First-principles data

[LAK on r2SCAN geometries] low-density amorphous InGaZnO₄ (4.75 g/cm³), O atom (bonded to 2 In and 1 Ga at 1.86 to 2.16 Å), defect-free, quenched sample 8 (remark: such values missed their lab check; a learned potential made the glass): ¹⁷O C_Q = 4.28 MHz